Simulation summary

CsI2KO6 (space group No. 6), (001)-plane biaxial strain: +0.75% / DFT (PBEsol) / calculated band gap 2.5 eV
wadsleyite (Mg2SiO4) (space group Imma), +3.6% biaxial strain in the (001) plane / M06-2X / calculated band gap 9.5 eV [experiment: unstrained Mg2SiO4 (forsterite, Pnma): band gap = 7.8 eV]
PtPdGe2Si2 (space group R-3m) / hybrid DFT (HSE06) / calculated band gap 0.0 eV
AsBa2Cu2F2Sb (space group No. 99) / hybrid DFT (HSE06) / calculated band gap 0.0 eV
CdSe5Sn4 (space group No. 87), under biaxial strain of +1.5% in the (001) plane, other dimensions fixed / DFT-LDA / calculated band gap 0.0 eV
A15 Nb3Sn (space group Pm-3n), -3% biaxial strain in the (110) plane, other dimensions held / HSE12s / calculated band gap 0.0 eV [experiment: unstrained Nb3Sn (A15, Pm-3n): band gap = 0 eV (a metal, no gap)]
CoCu2Ni3 (space group No. 156), [11-20] axis strained by +2.4%, remaining dimensions unchanged / DFT (r2SCAN) / calculated band gap 0.0 eV
Cu4HgSe6Sn2Te2Zn (space group No. 8), uniaxially strained by +3% along [010] / HSE03 / calculated band gap 0.2 eV